Computed values

HSE06+D3(BJ) gives Cl substituting for Br (site 2 of 4) in AlBr4 [P-1] (4.17% Cl) a calculated maximum gap around the Fermi energy of 3.532 eV and a calculated energy of the lowest unoccupied state relative to the highest occupied state of 3.532 eV. SOGGA gives a neutral As vacancy (site 1 of 3) in AlAs6Ga5 [#157] (36-atom simulation cell) a calculated maximum gap around the Fermi energy of 0.286 eV and a calculated energy of the lowest unoccupied state relative to the highest occupied state of 0.000 eV. HSE06+D3(BJ) gives a Br-for-S substitution in CdI2-type silicon disulfide (1 out of 36) a calculated maximum gap around the Fermi energy of 2.160 eV and a calculated energy of the lowest unoccupied state relative to the highest occupied state of 0.000 eV. DFT-HSE06 predicts that Al3InP2Sb2 [#35] has a calculated maximum gap around the Fermi energy of 1.124 eV and a calculated energy of the lowest unoccupied state relative to the highest occupied state of 1.124 eV.